DFT results

| compound | space group | system | functional | remark | result | experiment |
|---|---|---|---|---|---|---|
| CsLaSe2 | P-3m1 | - | MS0 | - | formation energy -1.92 eV/atom | - |
| Ti3CN2 | Immm | - | PET-OMat-S (machine-learned potential) | - | volume 9.8 Å³/atom | - |
| Zn3HgSeTe3 | R3m, no. 160 | 2 GPa | r²SCAN+D3(BJ) | - | calculated band gap 0.31 eV | - |
| In2GaAlSb2P2 | P1 | - | r²SCAN | - | calculated band gap 1.03 eV | - |
| ScMn2Si2 | I4/mmm | - | MACE-MPA-0 (machine-learned potential) | - | volume 14.6 Å³/atom | - |
| RhNiHg2 | P4/mmm | on the lattice of RhNiZn2 | r²SCAN | - | density of states within about 0.2 eV of the Fermi level 0.235 states/eV per atom; mean Fermi velocity 7.549 10⁵ m/s; largest spin moment on one atom 0.000 μB | - |
| AgCu2Nb | P4/mmm, no. 123 | - | GGA-PBEsol | - | resistivity times mean free path, ρλ (mean over directions) 8.425 10⁻¹⁶ Ω m²; resistivity times mean free path, ρλ (in the basal plane) 7.054 10⁻¹⁶ Ω m²; resistivity times mean free path, ρλ (along c) 13.78 10⁻¹⁶ Ω m²; Poisson's ratio (Hill average) 0.359; longitudinal speed of sound in a polycrystal 4.812 km/s; transverse speed of sound in a polycrystal 2.254 km/s | - |
| Ga3AlIn2N6 | P1, no. 1 | - | HSE | - | mean electron effective mass 0.18 m_e | - |
| Cu2MgAu | P4/mmm, no. 123 | - | GGA-PBEsol | - | density of states within about 0.2 eV of the Fermi level 0.312 states/eV per atom; mean Fermi velocity 9.561 10⁵ m/s; shear modulus (Hill average) 44.78 GPa; Young's modulus (Hill average) 119.8 GPa; elastic constant C11 158.4 GPa; elastic constant C12 107.3 GPa | - |
| Mo2PtCo | Pmm2 | - | optPBE-vdW | - | volume 14.4 Å³/atom | - |
| NbIr | P4/mmm | - | HSE | without LO-TO splitting | highest zone-center phonon frequency 210 cm-1 | - |
| ScNaO2 | I-42d, no. 122 | - | PET-OMat-S (machine-learned potential) | without LO-TO splitting | highest zone-center phonon frequency 660 cm-1 | - |
| CaK2Cl4 | C2/m, no. 12 | -1% (010) biaxial strain | r²SCAN | - | energy relative to the unstrained cell 0.665 meV/atom; mean in-plane stress, positive in tension -0.384 GPa | - |
| rhombohedral Bi2Te3 | R-3m, no. 166 | 3 GPa | rVV10 | - | lowest optical phonon at the zone centre (negative if imaginary) 44.54 cm⁻¹; mean lattice thermal conductivity at 300 K 2.780 W/(m K); lattice thermal conductivity across the c axis at 300 K 2.877 W/(m K); lattice thermal conductivity along the c axis at 300 K 2.585 W/(m K); mean lattice thermal conductivity at 300 K with a single isotope of each element 2.805 W/(m K) | Bi2Te3 (R-3m): thermal conductivity = 1.45 W/(m K) (p-type), thermal conductivity = 2 W/(m K) (single crystal, 2.3e+19 carriers per cm³, in the basal plane, 300 K, n-type); Bi2Te3 (rhombohedral, R-3m) at ambient pressure: thermal conductivity = 0.7 W/(m K) (along c, approximate value) |
| AuYSTe | R-3m, no. 166 | - | rVV10 | - | volume 27.5 Å³/atom | - |
| NiCr2SnO6 | R3 | - | MACE-MPA-0 (machine-learned potential) | - | shear modulus (Hill average) 89.05 GPa; Young's modulus (Hill average) 231.6 GPa; elastic constant C11 323.3 GPa; elastic constant C12 149.7 GPa; elastic constant C13 135.3 GPa; elastic constant C33 263.2 GPa | - |
| AlZnAu2In | P3m1, no. 156 | - | HSE | - | formation energy -0.24 eV/atom | - |
| PtRu | P4/mmm, no. 123 | - | GGA-PBEsol | doubtful | energy of mixing from Pt and Ru in the Fm-3m structure 13.32 meV/atom | - |
| V7Cr | I4/mmm | +3% biaxial strain in the (001) plane | GGA-PBEsol | - | volume 13.0 Å³/atom | - |
| K4AuCl3 | Pm-3m | - | DFT-LDA | - | mean electron effective mass 0.61 m_e | - |
| Ga5N4Sb | I-4m2, no. 119 | - | TPSS | doubtful | density of states within about 0.2 eV of the Fermi level 0.206 states/eV per atom | - |
| Ir2Au | I4/mmm | - | GGA-PBEsol | - | lowest optical phonon at the zone centre (negative if imaginary) 82.15 cm⁻¹; resistivity from phonons at 300 K (in the basal plane) 13.54 μΩ cm; resistivity from phonons at 300 K (along c) 12.95 μΩ cm; electron-phonon coupling constant λ 0.442; electrons' mean free path at 300 K 6.271 nm | - |
| CsCl-type AlRu | - | shear strain of +3% between the [001] and [110] directions | r²SCAN | - | lowest optical phonon at the zone centre (negative if imaginary) 303.6 cm⁻¹ | - |
| Cd5SSe3Te | R3m, no. 160 | -1.2% axial strain in the [11-20] direction | r²SCAN | without LO-TO splitting | highest zone-center phonon frequency 276 cm-1 | - |